Simulation summary

wurtzite CdO (P6<sub>3</sub>mc, no. 186) was studied in HSE06, harmonic, where its average O phonon frequency (HSE06) equals 391 1/cm.